DFT results

Compound	Space group	Case	Functional	Result
MgAg2Sn	P4/mmm	-	rVV10	density of states within about 0.4 eV of the Fermi level 0.305 states/eV per atom
A15 SnV<sub>3</sub>	No. 223	Rh<sub>Sn</sub>, doped with 25% rhodium	r²SCAN	lattice constant a 4.887 Å; mean distance from the doped site to its 12 nearest neighbours 2.680 Å; change in volume per atom -2.892 %
RbH2SeI	Pmma, #51	substitutional K on the Rb site, 1 in 8	HSE06	substitution energy 0.07 eV
Au<sub>2</sub>CuSn<sub>4</sub> (110) surface	No. 12	11.6 Å thick layer	PBEsol	work function 4.28 eV